Q: What does r²SCAN+rVV10 give for CuTiO2(TeO3) in Pna21?
A: The formation energy is -1.85 eV/atom.

Q: What does HSE06 give for SrB2O3(OH)2 in P2/c?
A: The calculated band gap is 6.91 eV.

Task: estimate the r²SCAN result for MgTiWO6 in P3.
Answer: calculated band gap 3.22 eV

Task: estimate the r²SCAN result for Sr2CoSe4 in Pnma.
Answer: density 5.02 g/cm³, energy above competing phases 208 meV/atom, cohesive energy 3.93 eV/atom and states at Fermi level 0.32 per eV per atom

Task: estimate the r²SCAN result for Y4B in Cmcm.
Answer: largest atomic moment 0.44 μB, magnetisation 0.17 T, size of the spin polarisation at Fermi level 5 % and lead of parallel spins over the best other order 5 meV per magnetic atom

Q: What does r²SCAN give for LiBe2AlP2Se in P63?
A: The formation energy is -0.69 eV/atom.

Task: estimate the r²SCAN result for V8WGe in C2/m.
Answer: volume 13.6 Å³/atom

Task: estimate the r²SCAN+rVV10 result for PtSi2P4 in P2/m.
Answer: calculated least direct gap 0.83 eV

Task: estimate the r²SCAN+rVV10 result for KCu2Cl4F in P21/c.
Answer: volume 21.3 Å³/atom

Q: What does r²SCAN give for Mn8Si in I4/mmm?
A: The density is 6.46 g/cm³, the energy above competing phases is 59 meV/atom, the cohesive energy is 3.46 eV/atom and the states at Fermi level is 0.51 per eV per atom.

Task: estimate the r²SCAN result for Na3Os2Sb5 in Pc (spin-unpolarized).
Answer: formation energy -0.16 eV/atom

Task: estimate the r²SCAN result for SrMnRuO5 in C2 (remark: not an altermagnet, but too close in energy to one to be ranked).
Answer: spin polarisation of a current along its best direction 0.00 %, largest altermagnetic splitting 0.00 eV and mean altermagnetic splitting 0.000 eV